Calculated properties

Q: What does DD-r2SCANH with spin-orbit coupling give for bismuth oxyselenide (space group #139)?
A: The bandgap difference (lowest direct − fundamental, DD-r2SCANH) is 0.85 eV.

Q: What does PBEsol give for the (211) surface of La3Te4 (space group I-43d)?
A: The γ_surf is 0.59 J/m2.

Task: estimate the r2SCAN result for V_{In}× in AgInSnS4 (space group #74) (μ_In at the In-rich limit).
Answer: formation enthalpy 4.51 eV

Task: estimate the r2SCAN result for interstitial Ne in Zr3C2N (space group P-3m1).
Answer: binding energy E_b of one inserted Ne atom -6.67 eV, lattice volume expansion due to a single neon interstitial 14.4 Å3 and Ne-induced change in net cell magnetic moment (one atom added) 0.00 Bohr magnetons

Q: What does r2SCAN give for Rh5CdGa4 (space group P4/mmm)?
A: The cell volume per atom is 14.1 Å³ per atom.

Q: What does r2SCAN, against HSE06's band edges give for Ca_{La} in BaLa2O4 (space group #227)?
A: The acceptor charge transition level referenced to the VBM is 0.82 eV and the deepest defect transition level, from the nearer of the VBM and CBM is 0.82 eV.

Q: What does r2SCAN+rVV10 give for Ba2SrUO6 (space group #14)?
A: The cell volume per atom is 17.2 Å³ per atom.

Task: estimate the r2SCAN result for Y2MnAl3 (space group R-3m).
Answer: theoretical density 4.32 g/cc, decomposition energy ΔE_d (compound minus competing phases) -26 meV/atom, cohesive energy of the solid 4.21 eV atom⁻¹ and DOS at the Fermi level 0.52 per eV per atom